First-principles data

DFT-r2SCAN gives orthorhombic HfNbB4 (space group Immm) an RMS Fermi velocity v_F,rms of 8.21 10⁵ m/s.
DFT-r2SCAN gives tetragonal MgHfSb (space group I4/mmm) an RMS Fermi velocity v_F,rms of 6.76 10⁵ m/s and a ratio of the second-smallest to the smallest plasma frequency of 4.3.
DFT-r2SCAN predicts that niobium tin carbide MAX phase has an RMS Fermi velocity v_F,rms of 6.66 10⁵ m/s.
DFT-r2SCAN predicts that orthorhombic Y3P (space group Pnma) has an RMS Fermi velocity v_F,rms of 1.67 10⁵ m/s.
DFT-r2SCAN gives rhombohedral Co3RhGe4 (space group R3) an RMS Fermi velocity v_F,rms of 1.70 10⁵ m/s.
DFT-r2SCAN gives cubic LiNi3N (space group Pm-3m) an RMS Fermi velocity v_F,rms of 2.64 10⁵ m/s and a majority-minus-minority spin difference in the squared Drude plasma frequency Δ(ω_p²) of -1.1 eV².
DFT-r2SCAN predicts that BaNiPbSn3 (space group Cmcm) has an RMS Fermi velocity v_F,rms of 5.97 10⁵ m/s and a plasma frequency anisotropy ω_p,max/ω_p,min of 1.15.
DFT-r2SCAN gives cubic FeIr (space group Pm-3m) an RMS Fermi velocity v_F,rms of 3.05 10⁵ m/s.
DFT-r2SCAN predicts that orthorhombic ZrMoSi (space group Pnma) has an RMS Fermi velocity v_F,rms of 3.61 10⁵ m/s.
DFT-r2SCAN gives cubic Laves phase YIr2 an RMS Fermi velocity v_F,rms of 2.80 10⁵ m/s.
DFT-r2SCAN gives cubic BaBi3 (space group Pm-3m) an RMS Fermi velocity v_F,rms of 10.01 10⁵ m/s and a ratio of the second-smallest to the smallest plasma frequency of 1.0.
DFT-r2SCAN predicts that antiperovskite Mn3PtN (space group Pm-3m) has an RMS Fermi velocity v_F,rms of 2.80 10⁵ m/s.